We ran GGA-PBEsol on P substituting for As in ThCr2Si2-type BaRh2As2 in I4/mmm (1 in 10) and found that its DOS near EF (about ±0.4 eV) is 0.647 states/eV per atom. We ran SCAN on YAu4In in F-43m, #216 and found that its DOS near EF (about ±0.4 eV) is 0.215 states/eV per atom. When a V_Au^{0} center (site 3 of 3) in Th3Au4 in R-3, #148 (simulation box of 28 atoms) is calculated with GGA-PBEsol, the DOS near EF (about ±0.4 eV) is 1.003 states/eV per atom. We ran LDA on a Ti_Zr center in ZrBr3 in P63/mcm, #193 (with 25% titanium) and found that its DOS near EF (about ±0.4 eV) is 0.355 states/eV per atom and its spin polarisation near the Fermi level is 32.74 %. We ran GGA-PBEsol on rock-salt InSe and found that its DOS near EF (about ±0.4 eV) is 0.424 states/eV per atom. When a Hf_W center in NbWCN in P3m1, #156 (site fraction 1/9) is calculated with GGA-PBEsol, the DOS near EF (about ±0.4 eV) is 0.316 states/eV per atom. When a Zn_Al center in AlCu in R-3m, #166 (site fraction 1/16) is calculated with PBE+D3, the DOS near EF (about ±0.4 eV) is 0.310 states/eV per atom. When HfTa2MoW2C6 in Pm, #6 is calculated with LDA (VWN), the DOS near EF (about ±0.4 eV) is 0.381 states/eV per atom. We ran GGA-PBEsol on a Si_C^{0} center in Si4Ge3C in P-43m, #215 (simulation box of 32 atoms) and found that its DOS near EF (about ±0.4 eV) is 0.059 states/eV per atom. When Fe6AlInC2 in Fm-3m, #225 is calculated with GGA-PBE, the DOS near EF (about ±0.4 eV) is 0.959 states/eV per atom, the spin polarisation near the Fermi level is -39.28 % and the maximum local spin moment is 1.089 μB. When a Pt_Ag center (site 3 of 4) in AuAg9In2 in P4/mmm, #123 (with 11.1% platinum) is calculated with WC, the DOS near EF (about ±0.4 eV) is 0.318 states/eV per atom. When a F_N center (site 2 of 2) in delta-MoN in P63mc, #186 (site fraction 1/16) is calculated with r²SCAN, the DOS near EF (about ±0.4 eV) is 0.385 states/eV per atom.